First-principles data

Calculations on a surface O atom (bonded to 3 La, and to W of the adsorbate; 0.7 Å below the adsorbate-free surface's top heavy atom) beside the adsorbed product of the step O-H* + WF6 → O-WF5* + HF on hydroxylated hexagonal La2O3(0001), with 10.0 OH per nm² (coverage 0.83 per nm²) with HSE06 ΔSCF on r2SCAN+rVV10 geometries (remark: its lab check passed, but had no case like this; one of several forms of this termination; the surface is metastable, as it has a lower form; the substrate's O line converged slowly; the product may have lower forms; a little less sure, as it converged slowly) yield an O 1s binding energy shift relative to the substrate peak of 1.98 eV.